a wurtzite-phase AlN (0001) layer between two grounded Co-terminated CoAl (001) contacts (ferroelectric: 8 cation layers, single domain, electrodes: CsCl-type CoAl strained to the ferroelectric, interfaces: abrupt) was studied in spin-polarized r²SCAN+rVV10 on geometries relaxed without spin (remark: the same calculation in HSE06 missed its lab check), where its electron Schottky barrier height with polarization pointing away from the interface equals 3.09 eV, its φBn at the interface where P points from the film into the electrode equals 2.56 eV, its hole barrier height for polarization directed away from the interface equals 1.82 eV and its p-type Schottky barrier with polarisation pointing towards the interface equals 2.35 eV.

Within RPBE//rev-vdW-DF2, *CF₂C(O)CHC(CF₃)O → *CF₂C(O)CHC(CF₂)O + *F over Cu(111) (remark: not checked against measurements) is found to have a reaction energy for separately adsorbed reactants and products of 0.70 eV.